Task: estimate the HSE06 hybrid DFT result for HgZn2SSe2 (space group Imm2).
Answer: calculated widest DOS gap near the Fermi level E_F 1.411 eV and calculated HOMO-LUMO gap 1.411 eV

Task: estimate the PBE0-1/3 result for ordered Ga0.125Al0.875Sb (space group P3m1, No. 156).
Answer: calculated widest DOS gap near the Fermi level E_F 2.428 eV and calculated HOMO-LUMO gap 2.428 eV

Q: What does DD-RSH-CAM give for a neutral S vacancy defect (next to 1 Cd and 3 Zn) in Cd2Zn3S3Se2 (space group Cm, No. 8) (30-atom cell)?
A: The calculated widest DOS gap near the Fermi level E_F is 2.236 eV and the calculated HOMO-LUMO gap is 2.236 eV.

Q: What does HSE06 hybrid DFT give for a Na-for-Zn substitution in kesterite copper zinc tin sulphide (1 in 4)?
A: The calculated widest DOS gap near the Fermi level E_F is 1.385 eV and the calculated HOMO-LUMO gap is 0.000 eV.

Task: estimate the HSE06 hybrid DFT result for an Ag-for-Mg substitution in KMgTlSiTe4 (space group I222, No. 23) (1 in 4).
Answer: calculated widest DOS gap near the Fermi level E_F 1.585 eV, total spin moment per cell 1 Bohr magnetons and max. atomic spin moment m_s 0.143 Bohr magnetons

Q: What does HSE06 hybrid DFT give for PbSnSeTe (space group R-3m)?
A: The calculated widest DOS gap near the Fermi level E_F is 0.477 eV and the calculated HOMO-LUMO gap is 0.477 eV.

Q: What does GGA-PBEsol give for MgPb3Se2Te2 (space group R3m, No. 160)?
A: The calculated widest DOS gap near the Fermi level E_F is 0.420 eV and the calculated HOMO-LUMO gap is 0.420 eV.

Q: What does r2SCAN+D3(BJ) give for Cl substituting for Se (site 3 of 4) in InGa3Se4 (space group Imm2) (1 in 16)?
A: The calculated widest DOS gap near the Fermi level E_F is 0.603 eV and the calculated HOMO-LUMO gap is 0.000 eV.

Q: What does HISS give for Sn substituting for Ge in Ge2As2Te5 (space group P-3m1) (25% Sn)?
A: The calculated widest DOS gap near the Fermi level E_F is 0.338 eV and the calculated HOMO-LUMO gap is 0.338 eV.

Q: What does HSE06 hybrid DFT give for alpha-PbBiVO5?
A: The calculated widest DOS gap near the Fermi level E_F is 4.075 eV and the calculated HOMO-LUMO gap is 4.075 eV.

Q: What does HSE06 hybrid DFT give for a Ta-for-Ti substitution in TiAuAl (space group F-43m, No. 216) (1 in 8)?
A: The calculated widest DOS gap near the Fermi level E_F is 0.998 eV and the calculated HOMO-LUMO gap is 0.000 eV.

Task: estimate the N12 result for an ultrathin sheet of ordered Hf0.6Ti0.4S2.
Answer: calculated widest DOS gap near the Fermi level E_F 0.597 eV and calculated HOMO-LUMO gap 0.597 eV

Task: estimate the optB88-vdW result for Ba2CN2BrI (space group Cm, No. 8).
Answer: calculated widest DOS gap near the Fermi level E_F 3.884 eV and calculated HOMO-LUMO gap 3.884 eV

Q: What does HSE06 hybrid DFT give for a Ga-for-Cd substitution in Ba2CdSe3 (space group Pnma, No. 62) (1 in 8)?
A: The calculated widest DOS gap near the Fermi level E_F is 1.828 eV and the calculated HOMO-LUMO gap is 0.000 eV.

Task: estimate the GGA-PBEsol result for La2YLu3O9 (space group P3m1, No. 156).
Answer: calculated widest DOS gap near the Fermi level E_F 3.801 eV and calculated HOMO-LUMO gap 3.801 eV

Q: What does vdW-DF-cx give for a neutral La vacancy defect in LaZnF5 (space group C2/c, No. 15) (28-atom cell)?
A: The calculated widest DOS gap near the Fermi level E_F is 5.569 eV and the calculated HOMO-LUMO gap is 0.000 eV.